crystal  space group  theory  bulk modulus B0 [GPa]
WMoSe4 (tungsten molybdenum selenide)  P-6m2  optB88-vdW  47
ZrVMnOs intermetallic  F-43m  PET-OMat-S (machine-learned potential)  207